DFT results

| Compound | Space group | Functional | Result | experiment |
|---|---|---|---|---|
| Pd₇Te₃ | C2/m | r2SCAN meta-GGA | crystallographic density D_x 10.45 g cm⁻³; E_compound − E_competing phases 102 meV per atom; cohesive energy (E_coh) 3.77 eV per atom; total density of states (TDOS) at E_F 0.58 per eV per atom | - |
| CsRe2O6 | Cmmm | r2SCAN meta-GGA | crystallographic density D_x 7.35 g cm⁻³; E_compound − E_competing phases 200 meV per atom; cohesive energy (E_coh) 5.36 eV per atom; total density of states (TDOS) at E_F 0.24 per eV per atom | - |
| YHfRe₃Os | P6₃mc | r2SCAN meta-GGA | crystallographic density D_x 15.96 g cm⁻³; E_compound − E_competing phases 50 meV per atom; cohesive energy (E_coh) 7.21 eV per atom; total density of states (TDOS) at E_F 0.76 per eV per atom | - |
| Sr₂Mn₂OF₆ | Fd3̄m | r2SCAN+rVV10 | crystallographic density D_x 4.27 g cm⁻³; E_compound − E_competing phases 163 meV per atom; cohesive energy (E_coh) 5.03 eV per atom | - |
| KMg₂Be₅P₅ | P6₃/mmc | r2SCAN+rVV10 | crystallographic density D_x 2.31 g cm⁻³; E_compound − E_competing phases 85 meV per atom; cohesive energy (E_coh) 3.71 eV per atom | - |
| TaNbInC | P6₃/mmc | r2SCAN meta-GGA | crystallographic density D_x 10.30 g cm⁻³; E_compound − E_competing phases 7 meV per atom; cohesive energy (E_coh) 6.59 eV per atom; total density of states (TDOS) at E_F 0.38 per eV per atom | - |
| MoNF | Pmma | r2SCAN meta-GGA | crystallographic density D_x 6.23 g cm⁻³; E_compound − E_competing phases 138 meV per atom; cohesive energy (E_coh) 5.10 eV per atom; total density of states (TDOS) at E_F 0.29 per eV per atom | - |
| IrGe₂ | Fm3̄m | r2SCAN meta-GGA | crystallographic density D_x 10.82 g cm⁻³; E_compound − E_competing phases 52 meV per atom; cohesive energy (E_coh) 5.18 eV per atom; total density of states (TDOS) at E_F 0.38 per eV per atom | - |
| Y₄Hf₅N₁₀ | P2/m | DFT-LDA | crystallographic density D_x 9.31 g cm⁻³; E_compound − E_competing phases 56 meV per atom; total density of states (TDOS) at E_F 0.20 per eV per atom | - |
| Sr9Pb3Ir8O36 | R32 | HSE06 hybrid DFT | crystallographic density D_x 6.51 g cm⁻³; E_compound − E_competing phases 60 meV per atom | - |
| Tl₂Si₄O₉ | P6₃/m | r2SCAN meta-GGA | crystallographic density D_x 5.89 g cm⁻³; E_compound − E_competing phases 43 meV per atom; cohesive energy (E_coh) 5.76 eV per atom | - |
| BaBiO₃ | P2₁/c | r2SCAN meta-GGA | crystallographic density D_x 7.50 g cm⁻³; E_compound − E_competing phases 70 meV per atom; cohesive energy (E_coh) 4.49 eV per atom | BaBiO3 (orthorhombic): density 7.88 g/cm³ |
| Hf₅Sn₂N₄ | P6̄m2 | r2SCAN meta-GGA | crystallographic density D_x 12.18 g cm⁻³; E_compound − E_competing phases 64 meV per atom; cohesive energy (E_coh) 6.63 eV per atom; total density of states (TDOS) at E_F 0.27 per eV per atom | - |
| SrTeO₄ | Pbcn | r2SCAN meta-GGA | crystallographic density D_x 5.02 g cm⁻³; E_compound − E_competing phases -112 meV per atom; cohesive energy (E_coh) 4.53 eV per atom | - |
| HgTe | F-43m | DFT-LDA | crystallographic density D_x 8.18 g cm⁻³; E_compound − E_competing phases -128 meV per atom; total density of states (TDOS) at E_F 0.01 per eV per atom | density 8.12 g/cm³ (zincblende, calculated from unit cell) |
| Zr₅TlB₈Bi | P3m1 | r2SCAN+rVV10 | crystallographic density D_x 7.94 g cm⁻³; E_compound − E_competing phases 55 meV per atom; cohesive energy (E_coh) 6.56 eV per atom; total density of states (TDOS) at E_F 0.22 per eV per atom | - |
| Nb5Tl2Te2 | P4/nmm | DFT (PBEsol) | crystallographic density D_x 9.42 g cm⁻³; total density of states (TDOS) at E_F 0.80 per eV per atom | - |
| LiAuF₄ | Cmc2₁ | r2SCAN+rVV10 | crystallographic density D_x 6.18 g cm⁻³; E_compound − E_competing phases 52 meV per atom; cohesive energy (E_coh) 3.34 eV per atom | - |
| LaRuOsSi₂ | I4̄m2 | r2SCAN meta-GGA | crystallographic density D_x 9.01 g cm⁻³; E_compound − E_competing phases -3 meV per atom; cohesive energy (E_coh) 6.39 eV per atom; total density of states (TDOS) at E_F 0.39 per eV per atom | - |
| LuCu | Cmcm | r2SCAN meta-GGA | crystallographic density D_x 10.03 g cm⁻³; cohesive energy (E_coh) 4.37 eV per atom; total density of states (TDOS) at E_F 0.728 per eV per atom | - |
| OsTe2 | Pnnm | r2SCAN+rVV10 | crystallographic density D_x 10.71 g cm⁻³; E_compound − E_competing phases -157 meV per atom; cohesive energy (E_coh) 4.63 eV per atom | - |
| orthorhombic MoO₃ | - | r2SCAN meta-GGA | crystallographic density D_x 4.60 g cm⁻³; cohesive energy (E_coh) 5.58 eV per atom | density 4.7 g/cm³ (298 K), cohesive energy 5.5367 eV per atom (rhombic, 0 K) |
| NaZr6Ti3Nb6N12S6 | P-62m | r2SCAN meta-GGA | crystallographic density D_x 5.72 g cm⁻³; cohesive energy (E_coh) 6.42 eV per atom; total density of states (TDOS) at E_F 0.213 per eV per atom | - |
| GaAlO₂ | Pna2₁ | r2SCAN meta-GGA | crystallographic density D_x 3.76 g cm⁻³; E_compound − E_competing phases 221 meV per atom; cohesive energy (E_coh) 5.32 eV per atom | - |